Calculated properties

Task: estimate the r²SCAN result for substitutional S on the Ge site coordinated by 3 Ti and 4 Ge (site 6) in an amorphous Ti0.50(Si,Ge)0.50 contact layer on Si0.5Ge0.5 (sample 1).
Answer: volume added by the dopant 3.70 Å³, energy left once the dopant is taken out 0.0028 eV and volume change left once the dopant is taken out, in size 0.78 Å³